Within PBE0-D3(BJ)//ωB97X-D3(BJ), the gas-phase dissociative ionization e⁻ + 2-C4F8 → CF3CFCFCF2⁺ + F + 2 e⁻ (parent molecule: (E)-octafluoro-2-butene) is found to have a thermochemical threshold at 0 K of 13.05 eV. Within GGA-PBEsol, Ga-doped antipolar orthorhombic Pbca Hf0.5Zr0.5O2 with 6.25% Ga on the cation sites and 1.56% charge-compensating O vacancies on the O sites (0 GPa, Hf15Zr15Ga2O63 quasirandom supercell, single configuration) (remark: not checked against measurements) is found to have an energy difference from the polar Pca2_1 phase, E − E(Pca2_1) of -1.9 meV per formula unit. Within RPBE//r2SCAN+rVV10, the reaction SiCl2(g) + Cl* → SiCl3* (insertion in a surface bond) at a surface Si atom on Cl-covered Si(001)-2×1, strained by +1.5% in its plane (2.44 nm² cell) (remark: not checked against measurements) is found to have a ΔE_ads before reaction (negative if bound) of 0.16 eV and a reaction energy from separated reactants to product of -0.39 eV. Within HSE06 ΔSCF on r2SCAN+rVV10 geometries, an S atom (in C2H5S; bonded to C, and to 2 Zr of the surface) of the adsorbed product of the step OH* + EtSH → SEt* + H2O on hydroxylated m-ZrO2(-111) slab with 4.5 bridge-bonded OH per nm² of surface (adsorbate coverage of 0.75 per nm²) (remark: not checked against measurements; the product may have lower forms) is found to have a S 2p3/2 binding energy minus that of S attached to H and C in gaseous CH3CH2SH of -3.12 eV. the 180° (010) wall between ferroelectric domains of Pca21 orthorhombic HfO2 (tetragonal pattern retained, polar layers in registry, -3% biaxial strain perpendicular to the polar axis) was studied in r2SCAN+rVV10, where its average hafnium bond length within a domain equals 2.117 Å, its mean bond distance around Hf atoms at the domain wall equals 2.134 Å and its average Hf bond length in the activated state for wall propagation equals 2.154 Å. Within PBE0-D3(BJ)//ωB97X-D3(BJ), the abstraction reaction MoBr4 + H → MoBr3 + HBr in the gas phase (remark: the same calculation in ωB97M-V missed its lab check on transition metals' reaction enthalpies) is found to have a ΔH of reaction at 298 K of -75.5 kJ mol⁻¹. Within scalar-relativistic r2SCAN, a free pair of neutral zinc and selenium atoms (lowest state identified, negative values mean the selenium end is negative) is found to have an electric dipole moment at an internuclear distance of 0.6 Å of 0.82 D, an electric dipole moment at an internuclear distance of 0.7 Å of 0.45 D, an electric dipole moment at an internuclear distance of 0.8 Å of 1.13 D, an electric dipole moment at an internuclear distance of 0.9 Å of 0.42 D, an electric dipole moment at an internuclear distance of 1 Å of -0.27 D and an electric dipole moment at an internuclear distance of 1.1 Å of -0.90 D. the gas-phase reaction Te(OtBu)2 → Te(OtBu) + OtBu was studied in a collision-limit estimate on ωB97M-V//PBE0-D3(BJ) (remark: not checked against measurements), where its log10 k∞ (s⁻¹), upper bound, 200 °C equals -6.1, its log10 k∞ (s⁻¹), upper bound, 300 °C equals -1.5 and its log10 k∞ (s⁻¹), upper bound, 400 °C equals 1.7. Within r2SCAN+rVV10//rev-vdW-DF2, the reaction IrH(PF3)4(g) + 1/2 Si2Cl6(g) + H2(g) → IrSi(s) + 4 PF3(g) + 3 HCl(g) (remark: this method missed its lab check, putting depositions too far uphill) is found to have an electronic contribution to the reaction energy of 3.88 eV, a Gibbs free energy of reaction at 200 °C and 1 bar partial pressure of each gas of 0.25 eV, a Gibbs free energy of reaction at 300 °C and 1 bar partial pressure of each gas of -0.44 eV and a Gibbs free energy of reaction at 400 °C and 1 bar partial pressure of each gas of -1.12 eV. Within scalar-relativistic r2SCAN, a free pair of neutral nitrogen and rhenium atoms (lowest electronic state found, unrestricted calculation) is found to have an expectation value of the S² operator with the atoms 0.2 Å apart of 0.00, an expectation value of the S² operator with the atoms 0.25 Å apart of 0.00, an expectation value of the S² operator with the atoms 0.3 Å apart of 0.00, an expectation value of the S² operator with the atoms 0.35 Å apart of 0.00, an expectation value of the S² operator with the atoms 0.4 Å apart of 0.00 and an expectation value of the S² operator with the atoms 0.45 Å apart of 0.00. the N2⁺ + Ni + 2e⁻ fragmentation channel of gas-phase Ni(N2) under electron ionization was studied in CCSD(T)//ωB97X-D3(BJ) (remark: not checked against measurements; some of this molecule's thresholds have a large triples correction), where its thermochemical threshold at 0 K equals 16.48 eV. Sc-doped antipolar orthorhombic Pbca Hf0.5Zr0.5O2 with 6.25% Sc on the cation sites and 1.56% charge-compensating O vacancies on the O sites (epitaxial constraint: polar phase (001), biaxial strain +1%, orientation of lowest energy for this phase, 1 SQS, Hf15Zr15Sc2O63) was studied in r2SCAN meta-GGA (remark: not checked against measurements), where its total energy difference with respect to the Pca2_1 ferroelectric film equals -13.2 meV per formula unit. Within rev-vdW-DF2, SiN* → N* + Si* on Al/Ir-terminated IrAl(110) (remark: not checked against measurements) is found to have a ΔE_rxn (species adsorbed separately) of 0.22 eV. Within r2SCAN ΔSCF on r2SCAN+rVV10 geometries, an O atom (bonded to O and Si of the surface) of adsorbed atomic O on dehydrated amorphous SiO2 with strained, exposed Si sites and 1.4 free OH/nm² (adsorbate coverage of 0.69 per nm²) (remark: not checked against measurements; one small patch, and a learned potential made the glass; the surface is metastable, as it has a lower form; a bond of the surface opens) is found to have an initial-state part of BE(O 1s) − BE(1s of O bonded to 2 H in H2O gas) of 2.33 eV. Within scalar-relativistic MP2, a free pair of neutral vanadium and copper atoms (lowest-energy state found, zero impact parameter, as a function of c.m. collision energy) (remark: not checked against measurements) is found to have a distance of closest approach r0 at E = 3000 eV of 0.3596 Å. Within transition-state theory on PBEsol, an isolated Rh adatom on Rh(111) with 0.25 ML of Al substituted into the surface layer (remark: not checked against measurements; the added element's arrangement is assumed) is found to have a single-path hopping rate in the most favorable direction at 25 °C of 7e+06 s⁻¹, a single-path hopping rate in the most favorable direction at 100 °C of 9.1e+07 s⁻¹, a single-path hopping rate in the most favorable direction at 250 °C of 1.7e+09 s⁻¹ and a single-path hopping rate in the most favorable direction at 400 °C of 8.7e+09 s⁻¹. Within r2SCAN+rVV10, PhSH adsorbed on Ru(0001), with a full layer of H in fcc hollows (intact molecule, surface coverage 0.99 nm^-2) is found to have a net QTAIM charge of the adsorbate of 0.08 e and a change in work function on adsorption (ΔΦ) of -0.38 eV. Within optB88-vdW//rev-vdW-DF2, the reaction CH3C(CH2)N* → CH3C(CH)N* + H* on Mo(111) (remark: the same calculation in rev-vdW-DF2 missed its lab check) is found to have an Ea from the adsorbed reactant of 0.30 eV. the second transition state in the aqueous cleavage of the Sn-O bond of Sn(OH)3-OSn(OH)2CH3 (a cluster model of a tin-oxo resist) by HF (3 further explicit waters, etchant at 1 mol/L, a path on which the metal first binds the new group; at this point: H transfer) was studied in B3LYP-D4/C-PCM, where its Sn(central)–O(leaving) bond length equals 2.097 Å and its magnitude of the imaginary frequency ν‡ equals 316 cm⁻¹. Within r2SCAN ΔSCF on HSE06 geometries, an O atom (bonded to 2 Si at 1.65 to 1.66 Å with an angle of 139°; 2.6 Å from the defect's centre; 2.9 Å into the amorphous SiO2 from the Si/SiO2 interface at the channel's upper face) at an O vacancy (charge 0; 2.2 Å into the amorphous SiO2 from the Si/SiO2 interface at the channel's upper face) in a stack of HfO2/SiO2/(001) Si heterostructure (remark: atoms' shifts narrowly missed their lab check; one small model of the interface) is found to have an O 1s XPS chemical shift from the mean line inside the amorphous SiO2 on the top face of the channel in the defect-free stack of -0.38 eV. Within HSE06 hybrid DFT, 1:2:4 amorphous Al-Sn-Zn oxide (Al:Sn:Zn atomic ratio) (remark: a learned potential made the glass; not checked against measurements) is found to have an Al contribution to the conduction band minimum of 3 %, a Sn contribution to the conduction band minimum of 20 %, a Zn contribution to the conduction band minimum of 26 % and an O contribution to the conduction band minimum of 52 %. Within r2SCAN meta-GGA, a native gallium interstitial neighboring a nitrogen dopant on an oxygen site in beta-gallia (charge state +2, 3-fold coordinated O site and 4-fold coordinated Ga site, C1 symmetry but close to Cs) is found to have an average distance between the defect N atom and 2 neighboring Ga atoms of 1.831 Å and a net spin magnetic moment of 0 μ_B. Within r2SCAN meta-GGA, Mg and Si co-doped wurtzite AlN (25% and 25% of cation sites, respectively) (zero pressure, single Al24Mg12Si12N48 SQS realization, uniform (no nucleation or domain walls) switching through the layered hexagonal structure) (remark: the same calculation in r2SCAN+rVV10 missed its lab check; real films switch at far lower fields) is found to have a forward-switching intrinsic Ec, from the steepest gradient of the energy–polarization path of 36.5 MV/cm and an Ec,int from the path's maximum slope, backward direction of 34.8 MV/cm. Within r2SCAN+rVV10, the band of the Al-O stretch of OH bonded to Al (mixed with the motion of the slab's own bonds; 5 modes per cell) on hydroxylated α-Al2O3(1-102) slab bearing 4.1 terminal and 4.1 bridged OH per square nanometer of surface (1.2 nm² per periodic cell) (remark: not checked against measurements) is found to have a per-cell infrared absorption intensity for light polarized normal to the surface of 180 km/mol.